First-principles data

KAlS2 in C2/c
functional: HSEsol
formation energy from the elements: -1.42 eV per atom

tetragonal KAgIn2Te4 in #82
functional: r2SCAN+rVV10
formation energy from the elements: -0.49 eV per atom

cubic CePt in #221
functional: PBE
formation energy from the elements: -0.94 eV per atom
experiment: CePt (Cmcm): formation enthalpy = -207.6 kJ/mol (298 K, high temperature calorimetry)

Ni3O2(PO4) in P-3m1
functional: PBE
formation energy from the elements: -1.12 eV per atom

hexagonal CsCuTe in #194
functional: r2SCAN
formation energy from the elements: -0.69 eV per atom

Cs4PdIBr in I212121
functional: r2SCAN+rVV10
formation energy from the elements: -1.06 eV per atom

hexagonal cesium nickel fluoride
functional: r2SCAN+U+rVV10
formation energy from the elements: -2.62 eV per atom

KPrO2 in R-3m
functional: r2SCAN
formation energy from the elements: -2.81 eV per atom

tetragonal Y3Bi4O8Cl5 in #99
functional: r2SCAN
formation energy from the elements: -2.31 eV per atom

orthorhombic Rb2PtSe2 in #71
functional: vdW-DF-cx
formation energy from the elements: -0.90 eV per atom

triclinic BaZnGe2Se6 in #1
functional: PBEsol
formation energy from the elements: -0.71 eV per atom

NaErSe2 in Fd-3m
functional: PBE
formation energy from the elements: -1.70 eV per atom